rev-vdW-DF2 run on CuAuO2 in P21/m, #11 finished: mean atomic volume = 13.3 Å^3/atom